Calculated properties

Cs3AgO (space group P63/mmc)
functional: PBEsol
ε_∞ (isotropic average): 5.391
n_∞ (orientational average): 2.322

chalcopyrite AgTlSe2 (space group I-42d)
functional: r²SCAN
computed E_g: 0.0 eV
observed: AgTlSe2 (phase not stated): band gap = 0.72 eV